Computed values

According to PBEsol, randomly distributed substitutional Mo on Ni sites in Ni-Al compound NiAl (Pm3̄m, cubic) (concentration 12% on the nickel sublattice, 6.1 per 100 sites overall) has a root-mean-square displacement of the atoms from their lattice sites of 0.11 Å and a largest principal strain against the perfect crystal at equal volume (in any cell, uncertain by up to 2 points) of 1.4 %.